First-principles data

Calculations on ScCrSi [Pnma] with r2SCAN+SOC yield a Cr orbital magnetic moment (spin quantization axis along b) of -0.014 μB and a chromium orbital moment m_orb for S ∥ c of -0.011 μB.
With r2SCAN+SOC, we obtain for Y2Fe2Ga2C [C2/m] a local orbital moment on Fe with [1 0 0.63] as the spin quantisation axis of 0.059 μB, a local orbital moment on Ga with [1 0 0.63] as the spin quantisation axis of -0.003 μB, a Fe orbital magnetic moment (spin quantization axis along b) of 0.039 μB and a Ga orbital magnetic moment (spin quantization axis along b) of -0.001 μB.